Calculated properties

When the EI fragmentation SeO2(OH)2 + e⁻ → [OH]⁺ + SeO2(OH) + 2e⁻ (gas phase) is calculated with B2GP-PLYP-D3(BJ)//ωB97X-D3(BJ) (remark: not checked against measurements), the thermochemical threshold at 0 K is 15.70 eV.

We ran PBE0-D3(BJ)//ωB97X-D3(BJ) on the gas-phase dissociation SiPh → Si + Ph (remark: not checked against measurements) and found that its bond dissociation energy at 0 K is 3.53 eV.

We ran transition-state theory on CCSD(T)//PBE0-D3(BJ) on the gas-phase reaction Ag(OMe) → AgH + HCHO (remark: not checked against measurements) and found that its log10 k_uni (s⁻¹) in the high-pressure limit at 200 °C is 0.4, its log10 k_uni (s⁻¹) in the high-pressure limit at 300 °C is 2.7 and its log10 k_uni (s⁻¹) in the high-pressure limit at 400 °C is 4.3.

We ran binary-encounter-Bethe (BEB) theory on Hartree-Fock orbitals with an ωB97M-V threshold on gaseous ZrF4(py) (name: tetrafluoro(pyridine)zirconium) (remark: not checked against measurements; Hartree-Fock's electronic state may differ from DFT's) and found that its total electron ionization cross section at 100 eV is 17.3 Å², its total electron ionization cross section at 200 eV is 15.1 Å², its total electron ionization cross section at 500 eV is 9.59 Å² and its total electron ionization cross section at 1000 eV is 6.00 Å².

We ran ωB97M-V/C-PCM//B3LYP-D4 on the aqueous cleavage of the Si-O bond of SiH-O at a corner of the cage Si4O6, whose other corners bear H (a cluster model of hydrogen silsesquioxane) by F⁻ (with 3 extra explicit water molecules and 1 M etchant, via an associative route) (remark: this method missed its lab check; no saddle was found, so a constrained structure stands in for it; in ωB97M-V/SMD it lies below a neighboring minimum, so is no barrier from that side) and found that its G_rel of the 1st TS (forming Si–F bond, 25 °C, zero at separated reactants) is 42.5 kJ mol⁻¹.

When an F atom (in a molecule with no bond to the surface; bonded to H; accepting 2 H bonds from O, donating an H bond to O) of intact adsorbed HF on α-cristobalite SiO2(101) with 4.9 single silanols per nm² (coverage 0.61 per nm²) is calculated with r2SCAN+rVV10, the d(F–H) is 0.97 Å, the minimum H···A hydrogen-bond distance with this atom as acceptor A and O as donor is 1.80 Å, the H···O distance as donor D in D–H···O is 1.53 Å and the vertical distance above the highest heavy atom of the adsorbate-free surface is 0.9 Å.

When the reaction C5H9O2* + H2 → tBuCOOH + H* at a full inhibitor layer of pivalic acid (bound by tBuCOOH + OH* → C5H9O2* + H2O; 3.6 per nm²) on amorphous Al2O3 with 7.2 OH per 100 Å² of surface (10 Pa gas pressure, 1.11 nm² cell) is calculated with transition-state theory on ωB97M-V//r2SCAN+rVV10 (remark: r2SCAN+rVV10 missed its lab check on layers' densities and losses; a higher saddle may lie on the way; one patch of a glass that a learned potential made; the slab has a lower form), the Arrhenius E_a of the reaction from the adsorbed state at 250 °C is 1.25 eV, the base-10 logarithm of the unimolecular rate constant from the adsorbed state in s⁻¹ at 250 °C is -3.0, the log k_b (base 10, backward reaction, s⁻¹) at 250 °C is 9.4 and the base-10 logarithm of the reactive sticking coefficient, 250 °C is -18.5.

We ran PW6B95-D3(BJ)//ωB97X-D3(BJ) on the complex formed between Si(OCH3)3(CH2CH2CH3) and HOSiH2OSiH2OH in the gas phase before they react to yield Si(OCH3)2(CH2CH2CH3)(OSiH2OSiH2OH) and CH3OH (singlet; second reactant: a molecular model of a pair of neighbouring silanols; surface modeled: silica) (remark: not checked against measurements) and found that its 298 K enthalpy referenced to the isolated reactants is -53.0 kJ mol⁻¹.

We ran r²SCAN on the CsCl-type RuAl(110) / about 10 Å of melt-quenched Ti3SiN4 / CsCl-type RuAl(110) junction (ground state among 3 small samples only, first-named layer at the bottom, close-packed rows parallel across the stack) (remark: a learned potential made the glass) and found that its mean net atomic charge of interlayer Ti (Bader analysis) is 1.81 e, its mean net atomic charge of interlayer N (Bader analysis) is -1.83 e and its mean net atomic charge of interlayer Si (Bader analysis) is 2.36 e.

We ran ωB97M-V//r2SCAN+rVV10 on the reaction [C4H10O3P]H* + MoO2Cl2 → [C4H10O3P]MoO2Cl* + HCl at a full inhibitor layer of butylphosphonic acid (bound by BuPO3H2 + OH* → PC4H10O3* + H2O; 4.5 per nm²) on hydroxylated monoclinic ZrO2(-111), with 4.5 bridging OH per nm² (1.33 nm² cell) (remark: not checked against measurements; an unconfirmed saddle; the reference layer relaxed to a lower form) and found that its energy of the transition state with respect to the separated reactants is 0.22 eV and its activation barrier from the adsorbed state is 0.78 eV.

We ran ωB97X-D3(BJ) on gaseous AlBr3(SMe2) (name: tribromo(dimethyl sulfide)aluminium) and found that its energy of zero-point vibrations is 2.244 eV.

We ran DD-r2SCAN on selenium incorporated on the nitrogen sublattice in β-Si3N4 (3-fold Si-coordinated N site, mean distance 1.74 Å, total magnetic moment 1 μB for q = -2 and 0 μB for q = -3) (remark: it has rearranged away from the named sites; one charge is never the lowest (negative U)) and found that its transition level ε(2-/3-) measured from the VBM is 5.15 eV and its transition level ε(2-/3-) measured down from the CBM is 1.80 eV.

We ran ωB97M-V/C-PCM//B3LYP-D4 on the aqueous cleavage of the Ge-Si bond of Ge(OSiH3)(SiH3)2-SiH3 (a cluster model of SiGe under its native oxide) by HF (extra explicit H2O: 3, etchant: 1 mol/L, pathway: direct, no adduct) (remark: this method missed its lab check; ωB97M-V's barriers for Ge and SiGe are far above those from measured etch rates) and found that its overall free-energy barrier ΔG‡ (25 °C, largest climb from the reactants or any earlier minimum) is 164.9 kJ mol⁻¹ and its log10 of the reaction rate per bond in 1/s from the Eyring equation at 25 °C with 1 M etchant is -16.1.

When Si2H6 adsorbed on Si-terminated NiSi2(111) precovered with 3.3 acac per nm² (1.54 nm² cell, acac: acetylacetonate) is calculated with r2SCAN+rVV10//rev-vdW-DF2 (remark: the same calculation in rev-vdW-DF2 missed its lab check on clean surfaces; the clean surface's cell may differ in width), the change in adsorbate binding energy from the clean surface (positive = weakened, negative = strengthened) is 0.05 eV.

When the N_O defect in amorphous InGaZnO4 with a low mass density of 4.75 g cm⁻³ (threefold O site in the pristine host with Ga at 1.84 Å and In at 2.04 and 2.11 Å, E_F = E_C, ½N2 and ½O2 as references) is calculated with DD-PBE0 (remark: a learned potential made the glass; not checked against measurements, and a related check on crystals missed; one site in one model), the charged-state formation energy (q = +1) is 7.09 eV and the charged-state formation energy (q = -1) is 3.46 eV.

We ran PBEsol ΔSCF on r2SCAN+rVV10 geometries on a C atom (bonded to H and 2 C, and to Ir of the surface; one of 4 alike) of intact adsorbed aniline on Ir(111) slab with a p(2×2) array of O adatoms in threefold fcc positions (¼ monolayer) (areal coverage of 0.98 per square nanometer) (remark: its lab check passed, but had no case like this; a bond of the surface opens) and found that its binding energy of the C 1s photoemission line (zero at the Fermi level, calibrated using one measured line) is 284.47 eV.